Simulation summary

DD-PBE0 predicts that H_i in amorphous InGaZnO$_4$ generated with a cooling rate of 3 K/ps (sample #1 (168 atoms), Fermi level at the CBM, relative to ½H$_2$) (remark: a learned potential made the glass; not checked against measurements) has a min. E$_f$ over sites (charge state +1) of -0.69 eV and a minimum formation energy across sites in the -1 charge state, excluding non-hydride configurations at -1 of 0.51 eV.